Computed values

We ran r2SCAN+rVV10 on Zr-doped Pca21 HfO2, 50% of cation sites, with (010)-layered dopants occupying adjacent cation planes in sequence (unstrained Hf16Zr16O64 supercell) and found that its volume per cation site is 33.49 Å³ and its mean polar displacement of the anions from their fluorite sites is 0.287 Å. When polar orthorhombic (Pca21) ZrO2 with Ge on 6.25% of the cation sites ((111)-oriented film at -2% epitaxial strain, biaxial, one Zr30Ge2O64 special quasirandom structure, uniform switching through the Pbcm phase, oxygen ions passing through the cation planes) is calculated with r2SCAN+rVV10, the volume per cation site (at the transition state) is 32.41 Å³ and the theoretical band gap (at the transition state) is 4.11 eV.